Calculated properties

[r²SCAN] BiMnS2Cl (Pnma): field gradient Vzz (Bi) = -29.1 ×10²¹ V/m², field gradient's asymmetry (Bi) = 0.21, quadrupole coupling size (Bi) = 297 MHz, highest NQR line (Bi) = 49.4 MHz, field gradient Vzz (Mn) = -3.05 ×10²¹ V/m², field gradient's asymmetry (Mn) = 0.51
[r²SCAN] HfTa₅W₆ (Immm): field gradient Vzz (Hf) = -2.03 ×10²¹ V/m², field gradient's asymmetry (Hf) = 0.98, quadrupole coupling size (Hf) = 165 MHz, highest NQR line (Hf) = 31.7 MHz
[r²SCAN] TiMn₄Pd₁₅ (P4/mmm): field gradient Vzz (Ti) = -0.39 ×10²¹ V/m², field gradient's asymmetry (Ti) = 0.00, quadrupole coupling size (Ti) = 2.34 MHz, highest NQR line (Ti) = 0.501 MHz
[r²SCAN] Zr4TaAl3 (I4/mcm): field gradient Vzz (Zr) = 3.86 ×10²¹ V/m², field gradient's asymmetry (Zr) = 0.58, quadrupole coupling size (Zr) = 16.4 MHz, highest NQR line (Zr) = 4.66 MHz, field gradient Vzz (Ta) = 14.3 ×10²¹ V/m², field gradient's asymmetry (Ta) = 0.00